## Tl2S5 (P212121)
r2SCAN+rVV10 results
electron m* (∥ c): 1.1 m₀
electron m* (∥ a): 1.3 m₀
electron effective mass along the b axis: 1.8 m₀

## Cs3MnCl7 (P4/mbm)
r2SCAN+U+rVV10 results
electron m* (∥ c): 2.5 m₀

## trigonal Bi2Sr2Te5 (P-3m1)
r2SCAN+rVV10 results
me* (∥ ab): 0.20 m₀
electron m* (∥ c): 0.70 m₀

## monoclinic VPS4 (C2/m)
r2SCAN+rVV10 results
electron m* (∥ a): 4.1 m₀
electron effective mass along the b axis: 7.0 m₀
electron m* (∥ c): 39 m₀

## SrGa2Ge2O8 (P21/c)
r²SCAN results
electron effective mass along the b axis: 0.41 m₀
effective electron mass m*e (⊥ to that direction): 0.42 m₀

## monoclinic RhSbS4 (C2/m)
r2SCAN+rVV10 results
effective mass of electrons along the ab-plane normal: 1.7 m₀
electron effective mass along the b axis: 2.3 m₀
electron m* (∥ a): 6.2 m₀

## CH2N6O2 (P-1)
r2SCAN+rVV10 results
electron effective mass along a direction 3° from [100]: 2.6 m₀
me* at 12° from b: 33 m₀

## monoclinic MoCu3La4O12 (P21/m)
r²SCAN results
effective mass of electrons along the ab-plane normal: 2.8 m₀
electron m* (∥ a): 5.2 m₀

## rhombohedral SrCs4Cl6 (R-3c)
r2SCAN+rVV10 results
me* (∥ ab): 0.47 m₀
electron m* (∥ c): 0.46 m₀

## trigonal HgAs2 (P-3m1)
r2SCAN+rVV10 results
me* (∥ ab): 0.17 m₀
electron m* (∥ c): 0.30 m₀

## tetragonal Nb2CuLaO7Br (P4/mmm)
r²SCAN results
me* (∥ ab): 1.2 m₀
electron m* (∥ c): 3.5 m₀

## orthorhombic Na2RbGe2Br7 (Imm2)
r2SCAN+rVV10 results
electron m* (∥ a): 0.079 m₀
electron m* (∥ c): 1.2 m₀

## orthorhombic Ni5ZrO10B2 (Pmc21)
r2SCAN+U results
electron m* (∥ a): 0.75 m₀
electron m* (∥ c): 8.4 m₀

## C12H14I2N2O8 (P-1)
r2SCAN+rVV10 results
electron effective mass along a direction 10° from [100]: 2.2 m₀
electron effective mass along a direction 13° from the reciprocal axis c*: 3.7 m₀
electron effective mass at 4° from the normal to the ac plane: 16 m₀

## chalcopyrite AIS
r²SCAN results
me* (∥ ab): 0.15 m₀
electron m* (∥ c): 0.14 m₀

## KWCl6 (C2/c)
r2SCAN+U+rVV10 results
electron m* (∥ a): 1.8 m₀
electron effective mass along the b axis: 2.1 m₀